Calculations on the lead titanium hafnium oxide PbTi2HfO6 (space group P4/mmm) with PBE yield a ρ of 8.130 g cm⁻³, an average nearest-neighbor distance ⟨dNN⟩ of 2.096 Å, an a of 3.805 Å, a c of 8.146 Å and an average distance from the Hf site to its 12 nearest neighbors of 2.508 Å.